Crystal; Space group; Case; Method; Result
Ga5Sb3As2; C2; -; HSE06 hybrid DFT; theoretical energy gap 0.89 eV
K2AgAuS2; P-6m2; P-6m2 order with 50% unlike pairs; r2SCAN meta-GGA; energy difference ΔE with respect to the P-6m2 arrangement having 0% dissimilar-atom pairs 3.495 meV per atom